We ran GLLB-SC on Ti₃HfO₈ [Cm] (-2.25% biaxial strain in the (001) plane) and found that its directionally averaged hole effective mass (harmonic mean) is 1.789 m_e.